Computed values

GeSc2Se2Te2 (space group Imm2, No. 44), (1 0 0) face, 8.4 Å thick film / DFT-PBEsol / ionization potential (IP) 4.55 eV
Ga2S2Se (space group Cc), (010) surface, 9.8 Å film / DFT-PBEsol / nearest-neighbor distance averaged over all atoms 2.309 Å / slab thickness d between the centres of the outermost atoms 8.717 Å / minimum nearest-neighbour distance 2.228 Å
SnSiO4 (space group Cmmm), (010) surface, 13.0 Å film / DFT-r2SCAN / ionization potential (IP) 7.56 eV
Ru3Ni (space group Pmmm, No. 47), (1 1 0) face, 4.3 Å thick film / DFT-PBE (remark: doubtful: it includes the strain energy of another functional's geometry) / surface energy σ 2.13 J/m^2
LiSr2Ca2GaAs4 (space group Cm, No. 8) / PET-OMat-S (machine-learned potential) / bulk modulus K 38 GPa
TaWGe2Si2, (100)-oriented film, ≈8-Å-thick layer, indices in the ordered crystal's lattice basis / DFT-PBE / WF 4.33 eV
CdO (space group Fm-3m, No. 225) / optB88-vdW / Hill-averaged shear modulus GH 58.87 GPa / E_Hill 156.1 GPa / elastic modulus C11 242.3 GPa / elastic modulus C12 103.2 GPa / elastic modulus C44 52.67 GPa / Poisson's ratio from the Hill-averaged bulk and shear moduli 0.326
BaSr2Ti3O9 (space group P3m1, No. 156) / DFT-PBEsol / me* 0.68 m0
BiRuO3 (space group R3c, No. 161), Hf_Bi defect, sublattice concentration 1/6 / MACE-MPA-0 (machine-learned potential) (remark: doubtful: it relaxed to a cell whose proportions differ from the given one's by over 8%) / substitution energy -5.23 eV
CaAs2O6 (space group P-31m) / DFT-r2SCAN / a-axis length 4.848 Å / lattice parameter c 5.106 Å [expt.: a = 4.82, c = 5.07 Å]
MoCo2B4 (space group Immm, No. 71), (0 0 1) face, 6.2 Å thick film / DFT-PBEsol (remark: doubtful: it includes the strain energy of another functional's geometry) / surface energy σ 2.72 J/m^2
Ga4SeS3 (space group Cm), sheet, 2 layers / HSE03 / calculated bandgap energy 2.65 eV
Hf2TiVN4 (space group Cmmm) / DFT (LDA) / electronic density of states near the Fermi level (within about 0.4 eV) 0.503 states/eV per atom / spin polarization P close to the Fermi level 2.42 % / largest atomic spin magnetic moment 0.515 Bohr magnetons
α-Si3N4 (space group P31c, No. 159), O_N defect (site 4 of 4), sublattice concentration 1/16 / vdW-DF2 (remark: doubtful: it includes the strain energy of another functional's geometry) / substitution energy 1.58 eV
hafnon (HfSiO4), As_O defect, sublattice concentration 1/24 / DFT-r2SCAN / total spin magnetic moment of the cell 1 Bohr magnetons / largest atomic spin magnetic moment 0.249 Bohr magnetons
Mg2GeSiN4 (space group Pc, No. 7), V_Mg^{×} defect (site 1 of 2), 32 atoms per supercell / DFT-PBEsol / average outward relaxation of the first-neighbor shell around the defect 0.172 Å / displacement d_max of the most displaced host atom 0.253 Å